LaPtIn (P-62m, no. 189)
functional: DFT (PBEsol)
bulk modulus K: 99 GPa

Rh2FeSn (I4/mmm)
functional: DFT (r2SCAN)
bulk modulus K: 200 GPa

W5N6 (P63/mcm, no. 193)
functional: DFT (r2SCAN)
bulk modulus K: 331 GPa

K2Pd2Sn (Immm, no. 71)
functional: r²SCAN+rVV10
bulk modulus K: 39 GPa

thulium oxyiodide (P4/nmm, no. 129)
functional: r²SCAN+D4
bulk modulus K: 35 GPa

AuPb3 (I-42m, no. 121)
functional: DFT (r2SCAN)
bulk modulus K: 54 GPa

Ca2PbSi3O9 (P-1)
functional: DFT (r2SCAN)
bulk modulus K: 71 GPa

BaRhSn (P21/c, no. 14)
functional: DFT (r2SCAN)
bulk modulus K: 34 GPa

Pr2BiN (P4/nmm, no. 129)
functional: r²SCAN+rVV10
bulk modulus K: 67 GPa

MgPtGa4 (I4/mcm)
functional: r²SCAN+rVV10
bulk modulus K: 88 GPa

NaV3O7 (Pmn21, no. 31)
functional: r²SCAN+U
bulk modulus K: 47 GPa

RbSc3Se4 (P63/mmc, no. 194)
functional: DFT (r2SCAN)
bulk modulus K: 59 GPa